Computed values

## tantalum(V) oxide (Cmmm), (010) slab, 13.1 Å thick layer
HSE06@PBE results
computed band gap E$_{g}$: 2.9 eV
measured: bulk Ta2O5 (phase not stated): band gap = 4.0 eV

## CN$_{4}$Nb$_{3}$Ti$_{2}$ (Immm), (010) slab, 4.3 Å thick layer
GGA-PBE results
computed band gap E$_{g}$: 0.0 eV

## W2S3Se (Cm)
GGA-PBEsol results
computed band gap E$_{g}$: 0.8 eV

## ZrCl4 (P2/c)
PBE0@PBE results
computed band gap E$_{g}$: 5.9 eV